Simulation summary

A neutral Sr vacancy (V(Sr)) in SrIn2 (P63/mmc, hexagonal) (Sr-rich limit) was studied in r2SCAN meta-GGA, where its unrelaxed formation energy equals 2.35 eV. A neutral As vacancy (V(As)) in NiPdAs (P-62m, hexagonal) (under arsenic-rich conditions, on the 2c site at fractional coordinates 1/3, 2/3, 0) was studied in r2SCAN meta-GGA, where its unrelaxed formation energy equals 1.28 eV and its change of net moment equals 0.0 μB. Within r²SCAN+rVV10, a neutral Te vacancy (V(Te)) in BiSb3Te6 (R3m, rhombohedral) (3a position, fractional coordinates 0, 0, 0.41, tellurium-rich environment) is found to have a unrelaxed formation energy of 1.75 eV and a change of net moment of 0.0 μB. Within r2SCAN meta-GGA, a neutral O vacancy (V(O)) in Ge3Sb4O12 (I-43d, cubic) (O-rich limit) is found to have a unrelaxed formation energy of 4.20 eV and a change of net moment of 0.0 μB.